{"formula": "MnInAl2", "sg": "I4/mmm, No. 139", "xc": "DFT-PBEsol", "remark": "without LO-TO splitting", "maximum zone-center phonon frequency (no LO-TO splitting) [cm^-1]": 321}
{"formula": "Ti2SiGe3", "sg": "C2, No. 5", "xc": "DFT (LDA)", "D(E) averaged from about 0.2 eV below to about 0.2 eV above E_F [states/eV per atom]": 0.374}
{"formula": "LaPdIn2Si", "sg": "Imm2", "xc": "hybrid DFT (HSE06)", "mean atomic volume [Å3/atom]": 22}
{"formula": "CuIn3As2S2", "sg": "P-4m2, No. 115", "xc": "DFT-PBEsol", "remark": "without LO-TO splitting", "maximum zone-center phonon frequency (no LO-TO splitting) [cm^-1]": 293}
{"formula": "SnCl4 (tin tetrachloride)", "sg": "I-42m, No. 121", "xc": "r2SCAN+D3(BJ)", "mean atomic volume [Å3/atom]": 31}
{"formula": "Mn5Fe", "sg": "Cmmm", "xc": "SevenNet-0 (machine-learned potential)", "mean atomic volume [Å3/atom]": 11}
{"formula": "YGeTe", "sg": "P4/nmm", "xc": "PET-MAD-S 1.6 (machine-learned potential)", "E_f [eV atom⁻¹]": -1.1}
{"formula": "Hf4IrAu", "sg": "P4/mmm, No. 123", "xc": "TM", "mean atomic volume [Å3/atom]": 19}
{"formula": "Hf3VC4", "sg": "Pmmm, No. 47", "xc": "PET-OMat-S (machine-learned potential)", "mean atomic volume [Å3/atom]": 12}
{"formula": "Mg4PtPdGe2", "sg": "P-6m2, No. 187", "xc": "BEEF-vdW", "E_f [eV atom⁻¹]": -0.4}
{"formula": "Nb2WAl3", "sg": "R-3m, No. 166", "xc": "DFT-PBEsol", "room-temperature resistivity [μΩ-cm]": 59}
{"formula": "InGa2Al3As6", "sg": "P3m1, No. 156", "case": "fixed InGa2Al3P6 cell", "xc": "DFT (r2SCAN)", "remark": "without LO-TO splitting", "maximum zone-center phonon frequency (no LO-TO splitting) [cm^-1]": 430}